DFT results

| Compound | Space group | Method | Remark | ΔEf [eV/atom] |
|---|---|---|---|---|
| tetragonal Ti5Ru4Ga | P4/mmm, no. 123 | DFT-PBEsol | - | -0.68 |
| monoclinic AlGa5P2As4 | C2/m, no. 12 | DFT-HSE06 | - | -0.06 |
| Cs2K2Mg4SbAs3 | I4mm | DFT-r2SCAN | - | -0.80 |
| trigonal HfPd3Al2 | P-3m1, no. 164 | SevenNet-0 (machine-learned potential) | - | -0.85 |
| tetragonal YTi2Ir2 | I4/mmm, no. 139 | DFT-r2SCAN | - | -0.92 |
| SrCaIrAuIn4 | P1 | r²SCAN+SOC | doubtful: it includes the strain energy of another functional's geometry | -0.59 |
| monoclinic Au4Cu2Li3 | C2/m, no. 12 | DFT-PBEsol | - | -0.31 |
| MgBeSn2P4 | I-4 | DFT-r2SCAN | - | -0.33 |
| tetragonal ordered Ta0.5Nb0.5W2Mo5 | P4/mmm, no. 123 | DFT-PBEsol | - | -0.07 |
| trigonal ordered Sr0.5Ca0.5ZnSn | P3m1, no. 156 | PET-OMAD-S (machine-learned potential) | - | -0.54 |
| orthorhombic Cs2AgAuCl5F | Fmm2, no. 42 | OFR2 | doubtful: it includes the strain energy of another functional's geometry | -1.30 |
| tetragonal ZrInAl2 | I-4m2, no. 119 | DFT-r2SCAN | - | -0.41 |
| Co2ZrTi2Ge4 | C2/m | PET-OMat-S (machine-learned potential) | - | -0.55 |
| rhombohedral MnBi2FeO6 | R-3, no. 148 | LAK | doubtful: it includes the strain energy of another functional's geometry | -1.60 |
| tetragonal AgCu9 | P4/m, no. 83 | SOGGA | doubtful: it includes the strain energy of another functional's geometry | 0.04 |
| Ir4CuPd3 | C222 | PET-OMat-S (machine-learned potential) | - | 0.12 |